Crystal & Symmetry & Case & Theory & Volume [Å³/atom] \\
\hline
In₃GaAs₃Sb & Cm & - & DFT-PBEsol & 28.4 \\
Zr2NbB4 & Immm & - & DFT (LDA) & 11.0 \\
PbZnSe₂ & I4̄2d & - & WC & 25.9 \\
Sb₃Ga₃N₅As & P3m1 & +0.5% biaxial strain in the (0001) plane & rev-vdW-DF2 & 17.7 \\